Calculated properties

| Crystal | Space group | Theory | Average volume per atom [Å³/atom] |
|---|---|---|---|
| intermetallic Co3Ir3Cu2Al6 | Pm | PBEsol | 13 |
| iron ruthenium silver oxide (FeRuAg2O8) | I-4 | OFR2 | 12 |
| ZrV2Ru3 | P4/mmm | r2SCAN | 15 |
| Sc2AsSb | P4/mmm | PET-OMat-S (machine-learned potential) | 23 |